(110) MgTaIrZn surface [F4̄3m], 17.7 Å thick film / MACE-MPA-0 (machine-learned potential) / surface energy 1.5 J/m2
Sn3GeSe4 [P4/mmm] / DFT (PBEsol) / volume 25 Å³/atom
(001) Cu₄ZrS₄ surface [I4̄2m], 5.3 Å thick film / DFT (LDA) (remark: doubtful: it includes the strain energy of another functional's geometry) / surface energy 0.5 J/m2
MgCd₂Zn₄Te₇ [R3m], neutral Mg interstitial, 42 atoms per supercell, pure elements as reference / SevenNet-l3i5 (machine-learned potential) / formation energy 0.3 eV
Ca₃NSb [P6₃/mmc], As-on-Sb substitution, on 1 of 6 sublattice sites / DFT (LDA) (remark: doubtful: it includes the strain energy of another functional's geometry) / substitution energy 0.2 eV
(010) Ga₄N₃As surface [Cm], 5.0 Å thick film / hybrid DFT (HSE06) (remark: doubtful: it includes the strain energy of another functional's geometry) / surface energy 0.8 J/m2
Hg3ZnSe2Te2 [R3m], (11-20) surface, 11.0 Å film / DFT (PBEsol) / ionization potential 5.1 eV
w-BN [P6₃mc], In-on-B substitution, on 1 of 36 sublattice sites / evGW0@r²SCAN / calculated widest gap near the Fermi level 6.551 eV / calculated gap between filled and empty levels 6.551 eV [measured: undoped BN (phase not stated): band gap 6.0 eV]